{"formula": "tetragonal Au1 Ir2 Zn3", "sg": "#123", "case": "In replacing Zn (next to 4 Au, 4 Ir and 6 Zn), on 1 of 12 sublattice sites", "xc": "PBEsol", "substitution energy [eV]": 0.45}
{"formula": "tetragonal Ga5 La1 Rh1", "sg": "#123", "case": "Zn replacing Ga (12-fold site), on 1 of 20 sublattice sites", "xc": "PET-MAD-S 1.6 (machine-learned potential)", "substitution energy [eV]": 0.42}
{"formula": "cubic Au3 Cu1", "sg": "#221", "case": "Be replacing Au, on 1 of 24 sublattice sites", "xc": "r2SCAN-L", "remark": "doubtful: it includes the strain energy of another functional's geometry", "substitution energy [eV]": 0.41}
{"formula": "monoclinic silicon dioxide", "sg": "#12", "case": "Br replacing O (site 4 of 8), on 1 of 24 sublattice sites", "xc": "optB88-vdW", "remark": "doubtful: it includes the strain energy of another functional's geometry", "substitution energy [eV]": 5.17}
{"formula": "tetragonal As4 Ga2 Si1 Zn1", "sg": "#121", "case": "In replacing Ga, on 1 of 10 sublattice sites", "xc": "SG4", "remark": "doubtful: it includes the strain energy of another functional's geometry", "substitution energy [eV]": 0.41}
{"formula": "tetragonal Sc4 Zn1 Zr1", "sg": "#123", "case": "Ag replacing Zn, on 1 of 4 sublattice sites", "xc": "LDA", "remark": "doubtful: it includes the strain energy of another functional's geometry", "substitution energy [eV]": 0.33}
{"formula": "rhombohedral S8 Ta1 Zr3", "sg": "#166", "case": "Nb replacing Ta, on 1 of 4 sublattice sites", "xc": "optB88-vdW", "substitution energy [eV]": 0.27}
{"formula": "hexagonal Ga1 Hf4 N2 Zn1", "sg": "#187", "case": "Hg replacing Zn, on 1 of 4 sublattice sites", "xc": "HSE06", "substitution energy [eV]": -0.18}
{"formula": "LaPt2Ga", "sg": "Pnma", "case": "Al substituting for Pt (5-fold site), 1 in 16", "xc": "HSE06", "substitution energy [eV]": 1.13}
{"formula": "6R-tantalum(IV) selenide", "sg": "#160", "case": "Y replacing Ta (site 1 of 2), on 1 of 8 sublattice sites", "xc": "mBEEF", "remark": "doubtful: it includes the strain energy of another functional's geometry", "substitution energy [eV]": -1.81}
{"formula": "monoclinic Al2 Ca3 P4", "sg": "#15", "case": "Zn replacing Al, on 1 of 8 sublattice sites", "xc": "SevenNet-l3i5 (machine-learned potential)", "substitution energy [eV]": 0.66}
{"formula": "cubic Cu1 Ir1 Rh1 Si1", "sg": "#216", "case": "Mn replacing Cu, on 1 of 8 sublattice sites", "xc": "HSE06", "substitution energy [eV]": -0.80}
{"formula": "Fe2PtNiN", "sg": "P4/mmm", "case": "Co substituting for Fe, 1 in 12", "xc": "r2SCAN+rVV10", "remark": "doubtful: it includes the strain energy of another functional's geometry", "substitution energy [eV]": 0.36}
{"formula": "monoclinic Cu1 In1 Mg4", "sg": "#15", "case": "Li replacing Mg (13-fold site), on 1 of 16 sublattice sites", "xc": "PBEsol", "substitution energy [eV]": -0.11}
{"formula": "Mo1 S2 Se2 Ta1", "case": "P replacing S (next to 2 Mo and 1 Ta) in a sheet, on 1 of 12 sublattice sites", "xc": "r2SCAN+SOC", "remark": "doubtful: it includes the strain energy of another functional's geometry", "substitution energy [eV]": 1.74}
{"formula": "trigonal ordered Mg0.375Zn0.625S", "sg": "#156", "case": "P replacing S (site 5 of 8), on 1 of 24 sublattice sites", "xc": "LDA", "remark": "doubtful: it includes the strain energy of another functional's geometry", "substitution energy [eV]": 3.79}
{"formula": "monoclinic Cu1 In1 Y4", "sg": "#11", "case": "Sr replacing Y (12-fold site), on 1 of 16 sublattice sites", "xc": "r2SCAN+SOC", "remark": "doubtful: it includes the strain energy of another functional's geometry", "substitution energy [eV]": 0.49}
{"formula": "SrZnSb2", "sg": "P4/nmm", "case": "K substituting for Sr, 1 in 8", "xc": "MACE-MPA-0 (machine-learned potential)", "substitution energy [eV]": 1.17}
{"formula": "TiRuPtAl", "sg": "P4mm", "case": "Nb substituting for Ti, 1 in 8", "xc": "r2SCAN+SOC", "substitution energy [eV]": 1.48}
{"formula": "cubic uranium trisilicide", "sg": "#221", "case": "Lu replacing U, on 1 of 8 sublattice sites", "xc": "PBEsol", "substitution energy [eV]": 0.44}
{"formula": "tetragonal palladium(IV) fluoride", "sg": "#109", "case": "Au replacing Pd, on 1 of 8 sublattice sites", "xc": "r2SCAN+D3(BJ)-ATM", "substitution energy [eV]": 2.10}
{"formula": "TaMoN", "sg": "P4/nmm", "case": "Nb substituting for Ta, 1 in 8", "xc": "PET-MAD-S 1.6 (machine-learned potential)", "substitution energy [eV]": -0.11}
{"formula": "orthorhombic perovskite YGaO3", "case": "Cd replacing Y, on 1 of 8 sublattice sites", "xc": "r2SCAN", "substitution energy [eV]": 8.62}
{"formula": "hexagonal B3 Ir1", "sg": "#194", "case": "C replacing B (6-fold site), on 1 of 54 sublattice sites", "xc": "r2SCAN", "substitution energy [eV]": 2.49}
{"formula": "tetragonal Ga1 Sc2 Zn1", "sg": "#123", "case": "Pb replacing Ga, on 1 of 8 sublattice sites", "xc": "LDA", "remark": "doubtful: it includes the strain energy of another functional's geometry", "substitution energy [eV]": 0.58}
{"formula": "rhombohedral Al2 B2 Ca1 O7", "sg": "#155", "case": "Ge replacing Al, on 1 of 8 sublattice sites", "xc": "r2SCAN+rVV10", "remark": "doubtful: it includes the strain energy of another functional's geometry", "substitution energy [eV]": 6.50}
{"formula": "monoclinic Al1 As3 B1 Ga1", "sg": "#6", "case": "Si replacing As (site 6 of 6), on 1 of 24 sublattice sites", "xc": "PET-OMat-S (machine-learned potential)", "substitution energy [eV]": 0.49}
{"formula": "Ti2Sn3Se10", "sg": "P-1", "case": "Sb substituting for Sn (site 2 of 2), 1 in 6", "xc": "LDA", "remark": "doubtful: it includes the strain energy of another functional's geometry", "substitution energy [eV]": 0.15}
{"formula": "cubic Bi1 In1 Rh1", "sg": "#216", "case": "Ir replacing Rh, on 1 of 8 sublattice sites", "xc": "PBEsol", "substitution energy [eV]": 0.58}
{"formula": "tetragonal Al1 Ge1 Ta4", "sg": "#97", "case": "As replacing Ge, on 1 of 4 sublattice sites", "xc": "BEEF-vdW", "remark": "doubtful: it includes the strain energy of another functional's geometry", "substitution energy [eV]": 0.02}
{"formula": "chalcopyrite AgAlS2", "sg": "I-42d", "case": "Hf substituting for Ag, 1 in 8", "xc": "SevenNet-0 (machine-learned potential)", "substitution energy [eV]": -0.72}
{"formula": "tetragonal P2 Ru4 Y1", "sg": "#136", "case": "Os replacing Ru, on 1 of 16 sublattice sites", "xc": "PBEsol", "substitution energy [eV]": 0.42}